{"formula": "ScPdPtCu", "sg": "I-4m2, #119", "xc": "DFT-r2SCAN", "Sc-site V_zz [×10²¹ V/m²]": -1.96, "η_Q(Sc)": 0.00, "Sc NQCC (absolute value) [MHz]": 10.4, "highest ν_NQR(Sc) [MHz]": 2.23, "Pd-site V_zz [×10²¹ V/m²]": 10.8, "η_Q(Pd)": 0.00}
{"formula": "La6Au2Al", "sg": "Immm, #71", "xc": "DFT-r2SCAN", "ρλ along the worst axis [×10⁻¹⁶ Ω m²]": 32.6}
{"formula": "CaBiO(CO3)F", "sg": "Pcca, #54", "xc": "DFT-r2SCAN", "mass density [g cm⁻³]": 5.86, "observed": "CaBiO(CO3)F (kettnerite, P4/nmm): density = 5.8 g/cm³ (specific gravity)"}
{"formula": "tetragonal platinum(II) sulfide", "xc": "DFT-r2SCAN", "modulus of elasticity in shear [GPa]": 35.7, "Young's modulus (Y) [GPa]": 99.0, "Poisson coefficient": 0.39, "mass density [g cm⁻³]": 10.1, "modulus of hydrostatic compression [GPa]": 136, "A^U": 2.9, "observed": "density = 10.25 g/cm³"}